{"formula": "Mg3BN3", "sg": "P63/m, hexagonal", "xc": "rSCAN", "hole conductivity effective mass (directional harmonic mean) [m_0]": 1.892, "energy relative to the P4/mmm phase [meV/atom]": -27.57}
{"formula": "AuAlS2", "sg": "C2/c, monoclinic", "case": "-1.5% biaxial strain in the (001) plane", "xc": "DFT-PBEsol", "mean atomic volume [Å³ per atom]": 18.3}
{"formula": "SrIrNiB2", "sg": "I-4m2", "xc": "r2SCAN+rVV10", "heat of formation [eV atom⁻¹]": -0.46}
{"formula": "AuPSeS", "sg": "P1, triclinic", "xc": "MACE-MPA-0+D3(BJ) (machine-learned potential)", "bulk modulus B [GPa]": 37}
{"formula": "Sc3Zn2Ga", "sg": "P-3m1, trigonal", "xc": "DFT (LDA)", "heat of formation [eV atom⁻¹]": -0.51}
{"formula": "PdPtH6", "sg": "R-3", "case": "-1.6% biaxial strain in the (10-10) plane", "xc": "r2SCAN+SOC", "theoretical energy band gap [eV]": 0.00}
{"formula": "Cs4AuCuAs2", "sg": "C2/m", "case": "+0.75% uniaxial strain along [100]", "xc": "DFT-PBEsol", "ΔE vs. the undeformed cell [meV/atom]": 0.104, "stress along the uniaxial loading direction (positive for tension) [GPa]": 0.133}
{"formula": "MnAl2", "sg": "P4/mmm, tetragonal", "xc": "DFT-r2SCAN", "density ρ [g/cm^3]": 3.693, "average nearest-neighbor distance ⟨dNN⟩ [Å]": 2.524, "length of lattice vector a [Å]": 4.291, "c lattice constant [Å]": 2.660, "average Al-site bond length (6 nearest neighbors) [Å]": 2.569}